Within r2SCAN shifted to the HSE06 gap, K₂EuP₄O₁₂ (space group I4̄, No. 82) is found to have a threshold energy for direct absorption of 1 per micrometer of 4.36 eV, a calculated onset–gap separation (E_onset − E_gap) of 1.53 eV, a threshold energy for direct absorption of 10 per micrometer of 4.46 eV, a direct absorption coefficient at 589 nm of 0.00 per μm and a maximum theoretical PV efficiency for a 0.5-micrometer-thick absorber (direct absorption only) of 0.6 %.
Within r2SCAN+U+rVV10 shifted to the HSE06 gap, Ni(OH)₂ (space group P3̄m1, No. 164) is found to have a threshold energy for direct absorption of 1 per micrometer of 5.41 eV, a calculated onset–gap separation (E_onset − E_gap) of 0.54 eV, a threshold energy for direct absorption of 10 per micrometer of 6.26 eV, a direct absorption coefficient at 589 nm of 0.00 per μm and a maximum theoretical PV efficiency for a 0.5-micrometer-thick absorber (direct absorption only) of 0.0 %.
Within r2SCAN shifted to the HSE06 gap, SrSeO₄ (space group I4₁/amd, No. 141) is found to have a threshold energy for direct absorption of 1 per micrometer of 6.46 eV, a calculated onset–gap separation (E_onset − E_gap) of 0.60 eV, a threshold energy for direct absorption of 10 per micrometer of 7.08 eV, a direct absorption coefficient at 589 nm of 0.00 per μm and a maximum theoretical PV efficiency for a 0.5-micrometer-thick absorber (direct absorption only) of 0.0 %.
Within r2SCAN+rVV10 shifted to the HSE06 gap, TlMgNpBr6 (space group P-31c) is found to have a threshold energy for direct absorption of 1 per micrometer of 4.70 eV, a calculated onset–gap separation (E_onset − E_gap) of 0.91 eV, a threshold energy for direct absorption of 10 per micrometer of 4.86 eV, a direct absorption coefficient at 589 nm of 0.00 per μm and a maximum theoretical PV efficiency for a 0.5-micrometer-thick absorber (direct absorption only) of 0.0 %.
the rubidium cerium erbium sulfide Rb₃CeEr₂S₆ (space group C2/m, No. 12) was studied in r2SCAN+rVV10 shifted to the HSE06 gap (remark: 4f levels left out), where its threshold energy for direct absorption of 1 per micrometer equals 3.22 eV, its calculated onset–gap separation (E_onset − E_gap) equals 0.24 eV, its threshold energy for direct absorption of 10 per micrometer equals 5.48 eV, its direct absorption coefficient at 589 nm equals 0.00 per μm and its maximum theoretical PV efficiency for a 0.5-micrometer-thick absorber (direct absorption only) equals 2.2 %.
Al₁₀Si₂O₁₉ (space group Pm, No. 6) was studied in r2SCAN shifted to the HSE06 gap, where its threshold energy for direct absorption of 1 per micrometer equals 6.72 eV, its calculated onset–gap separation (E_onset − E_gap) equals 0.93 eV, its threshold energy for direct absorption of 10 per micrometer equals 7.95 eV, its direct absorption coefficient at 589 nm equals 0.00 per μm and its maximum theoretical PV efficiency for a 0.5-micrometer-thick absorber (direct absorption only) equals 0.0 %.
C₇H₁₅NaO₇Te (space group P2₁, No. 4) was studied in r2SCAN+rVV10 shifted to the HSE06 gap, where its threshold energy for direct absorption of 1 per micrometer equals 4.87 eV, its calculated onset–gap separation (E_onset − E_gap) equals 0.45 eV, its threshold energy for direct absorption of 10 per micrometer equals 4.98 eV, its direct absorption coefficient at 589 nm equals 0.00 per μm and its maximum theoretical PV efficiency for a 0.5-micrometer-thick absorber (direct absorption only) equals 0.0 %.
the francium barium cobalt fluoride FrBa₂Co₂F₉ (space group R3m, No. 160) was studied in r2SCAN+U shifted to the HSE06 gap, where its threshold energy for direct absorption of 1 per micrometer equals 5.98 eV, its calculated onset–gap separation (E_onset − E_gap) equals 0.84 eV, its threshold energy for direct absorption of 10 per micrometer equals 7.05 eV, its direct absorption coefficient at 589 nm equals 0.00 per μm and its maximum theoretical PV efficiency for a 0.5-micrometer-thick absorber (direct absorption only) equals 0.0 %.
Within r2SCAN shifted to the HSE06 gap, SrBi₂B₄O₁₀ (space group P1̄, No. 2) is found to have a threshold energy for direct absorption of 1 per micrometer of 4.98 eV, a calculated onset–gap separation (E_onset − E_gap) of 0.00 eV, a threshold energy for direct absorption of 10 per micrometer of 5.07 eV, a direct absorption coefficient at 589 nm of 0.00 per μm and a maximum theoretical PV efficiency for a 0.5-micrometer-thick absorber (direct absorption only) of 0.0 %.
Within r2SCAN+U shifted to the HSE06 gap, Ni₃(PO₄)₂ (space group P1̄, No. 2) is found to have a threshold energy for direct absorption of 1 per micrometer of 4.15 eV, a calculated onset–gap separation (E_onset − E_gap) of 0.07 eV, a threshold energy for direct absorption of 10 per micrometer of 5.25 eV, a direct absorption coefficient at 589 nm of 0.00 per μm and a maximum theoretical PV efficiency for a 0.5-micrometer-thick absorber (direct absorption only) of 0.0 %.
Within r2SCAN+rVV10 shifted to the HSE06 gap, C₂₆H₁₀F₈ (space group P1̄, No. 2) is found to have a threshold energy for direct absorption of 1 per micrometer of 3.19 eV, a calculated onset–gap separation (E_onset − E_gap) of 0.02 eV, a threshold energy for direct absorption of 10 per micrometer of 3.19 eV, a direct absorption coefficient at 589 nm of 0.00 per μm and a maximum theoretical PV efficiency for a 0.5-micrometer-thick absorber (direct absorption only) of 2.8 %.
Within r2SCAN shifted to the HSE06 gap, the calcium gold fluoride CaAuF₄ (space group I4/mcm, No. 140) is found to have a threshold energy for direct absorption of 1 per micrometer of 3.11 eV, a calculated onset–gap separation (E_onset − E_gap) of 0.03 eV, a threshold energy for direct absorption of 10 per micrometer of 3.11 eV, a direct absorption coefficient at 589 nm of 0.00 per μm and a maximum theoretical PV efficiency for a 0.5-micrometer-thick absorber (direct absorption only) of 0.9 %.